r2SCAN+D3(BJ) predicts that the triclinic Nb₂CuO₆ (1 0 0) surface (P1̄, no. 2) (3.6 Å film) (remark: not the ground state) has a highest spin moment of any atom of 0.677 Bohr magnetons.